| Formula | Space group | Case | Theory | Longest Sb bond length in the first coordination shell [Å] | Relative volume change [%] |
|---|---|---|---|---|---|
| orthorhombic Sb₂V₂P₃Cl₃ | Pmm2 | at 1 GPa | PBEsol | 2.689 | -2.470 |